Simulation summary

Q: What does r²SCAN+rVV10 give for an isolated sheet of ordered Mo0.25W0.75S0.5Se1.5 (biaxially strained in plane by -1%)?
A: The hole mass (harmonic mean over directions) is 0.489 m_e, the energy relative to the unstrained cell is 3.303 meV/atom and the mean in-plane stress, positive in tension is -1.705 N/m.